| compound | space group | case | functional | remark | result |
|---|---|---|---|---|---|
| VCo2NiSi2 | P21/m | (010) surface, 3.5 Å film | DFT (PBEsol) | - | density of states within about 0.2 eV of the Fermi level 0.881 states/eV per atom |
| trigonal C3 Hf2 Ti1(10-10) slab | P-3m1, No. 164 | t_film = 11.1 Å | r2SCAN meta-GGA | - | density of states within about 0.2 eV of the Fermi level 0.404 states/eV per atom |
| hexagonal Pt2 Si3(0001) slab | P63/mmc, No. 194 | t_film = 12.1 Å | DFT (PBE) | - | density of states within about 0.2 eV of the Fermi level 0.305 states/eV per atom |
| monoclinic Ge2 Ni1 Ru1(100) slab | P21, No. 4 | t_film = 9.4 Å | DFT (PBE) | - | density of states within about 0.2 eV of the Fermi level 0.571 states/eV per atom |
| B2 Co1 Fe1 | - | (010) film, about 8 Å thick, orientation given in the ordered crystal's axes, with nickel in place of the outermost iron | DFT-LDA | - | density of states within about 0.2 eV of the Fermi level 0.694 states/eV per atom; spin polarisation near the Fermi level -12.11 %; largest spin moment on one atom 0.837 μB |
| trigonal Pt1 S1 Se1 | P-3m1, No. 164 | sheet, thickness of 4 layers | PBE+D3(BJ) | - | density of states within about 0.2 eV of the Fermi level 0.125 states/eV per atom |
| orthorhombic Ni1 Pt1 V1(110) slab | Pmmm, No. 47 | t_film = 8.5 Å | r2SCAN meta-GGA | - | density of states within about 0.2 eV of the Fermi level 1.062 states/eV per atom |
| rock-salt titanium(III) nitride(001) slab | Fm-3m, No. 225 | t_film = 6.3 Å | LDA (VWN) | - | density of states within about 0.2 eV of the Fermi level 0.386 states/eV per atom |
| S | Cmmm | (001) surface, 10.3 Å film | DFT-LDA | - | density of states within about 0.2 eV of the Fermi level 0.381 states/eV per atom |
| GeSSe | P2/m | sheet, 3 layers | DFT (PBEsol) | doubtful | density of states within about 0.2 eV of the Fermi level 0.146 states/eV per atom |
| monoclinic Nb1 S2 Se2 W1 | Cm, No. 8 | sheet, 1 monolayer | DFT-LDA | - | density of states within about 0.2 eV of the Fermi level 0.656 states/eV per atom |
| orthorhombic Ge2 Hf1 Pt1(100) slab | Pmn21, No. 31 | t_film = 7.7 Å | r2SCAN+rVV10 | - | density of states within about 0.2 eV of the Fermi level 0.608 states/eV per atom |
| monoclinic Al3 Cu1(010) slab | C2/m, No. 12 | t_film = 6.9 Å | DFT (PBE) | doubtful | density of states within about 0.2 eV of the Fermi level 0.407 states/eV per atom |
| tetragonal In1 Sn1(110) slab | P4/mmm, No. 123 | t_film = 11.7 Å | r2SCAN meta-GGA | - | density of states within about 0.2 eV of the Fermi level 0.461 states/eV per atom |
| hexagonal Mo1 N2 Ti1(11-20) slab | P-6m2, No. 187 | t_film = 3.5 Å | RPBE | - | density of states within about 0.2 eV of the Fermi level 0.649 states/eV per atom |
| C11b niobium disilicide(001) slab | - | t_film = 16.4 Å | DFT (PBE) | - | density of states within about 0.2 eV of the Fermi level 0.323 states/eV per atom |